orthorhombic Ba2 O3 Zn1 (Cmc2_1) | PBEsol | hole mass (harmonic mean over directions) 1.203 m_e | shear modulus (Hill average) 26.09 GPa | Young's modulus (Hill average) 69.01 GPa | Poisson's ratio (Hill average) 0.323 | longitudinal speed of sound in a polycrystal 4.056 km/s
monoclinic Ba1 O6 Sr5 (C2/m) | r2SCAN | lowest optical phonon at the zone centre (negative if imaginary) 91.53 cm⁻¹
Mg2Zn5STe6 (R3m) | PBEsol | energy of formation -0.53 eV/atom
tetragonal Cd1 Mg1 O4 Zn2 (P-42m) | PBEsol | elastic constant C13 115.7 GPa | elastic constant C33 146.4 GPa | elastic constant C44 50.41 GPa | Poisson's ratio (Hill average) 0.382 | longitudinal speed of sound in a polycrystal 5.623 km/s | transverse speed of sound in a polycrystal 2.457 km/s